DFT results

The complex formed by a substitutional Sn atom and a substitutional N atom in Si (charge 0, spin 1/2, about C3v symmetry, nucleus: Si with 1 N at 1.87 Å and 3 Si at 2.36 to 2.43 Å, 3.61 Å from the atom with the most spin, mean of 3 alike) was studied in r2SCAN on HSE06 geometries, where its local spin population from Voronoi analysis equals 0.030 electrons.